DFT results

## clean Mo(110) surface versus an a-TiO2 surface with 4.1 OH groups per nm², initial uptake of MoO2Cl2 after the inhibitor butanal (100 Pa; a layer with a one-molecule gap in each cell wherever it stays), precursor partial pressure 10 Pa
transition-state theory on r2SCAN+rVV10 (no better than guessing on published processes) results
remark: this method missed its lab check on sticking probabilities; first steps on ideal surfaces, not a film's selectivity; one patch of a glass that a learned potential made; this approach missed its lab check on selectivity; uptake on Mo(110) is rough; uptake on TiO2 is rough
log10 of the uptake rate on Mo(110) over that on TiO2 (250 °C): 0.0
log10 of the uptake rate on Mo(110) over that on TiO2 (400 °C): 0.0
log10 of the uptake rate on Mo(110) over that on TiO2 (550 °C): 0.1